Computed values

Formula, System, Method, Remark, W–H bond length [Å], Shortest W–W bond length [Å], Longest W–W bond [Å], Shortest W–C bond length to the adsorbate [Å], max. W-C bond length (substrate-adsorbate) [Å]
bare W(110), "surface W atom (bonded to H and 10 W, and to 2 C of the adsorbate; 0.1 Å above the adsorbate-free surface's top heavy atom) beside the adsorbed product of the step Et* → CH2=CH2* + H* (earlier: Et is adsorbed alone), coverage 0.88 per nm²", r²SCAN+rVV10, the product may have lower forms, 2.04, 2.71, 3.18, 2.17, 2.43